Simulation summary

* gaseous [Be(OH)2]2: PBE0-D3(BJ) shortest Be-O bond length (center to ligand) 1.451 Å, maximum Be-O distance between the central atom and its ligands 1.583 Å, IAO atomic charge at the Be centre 1.64 e, net Bader charge on the Be center 1.74 e, M···M distance (M = central atom) 2.239 Å